Calculated properties

According to HSE06 on r2SCAN geometries, a Zn atom (bonded to 3 O; 3.44 Å from the defect) at an O vacancy (charge 0; the missing O was bonded to 1 Ga and 3 Zn; nearest metals Zn at 1.5 Å, Ga at 1.7 Å, Zn at 2.2 Å, Zn at 2.2 Å and Zn at 3.3 Å) in a-GaZnO (Ga:Zn = 1:2) (remark: such values missed their lab check; a learned potential made the glass) has a QCC C_Q for Zn-67 of 53.1 MHz.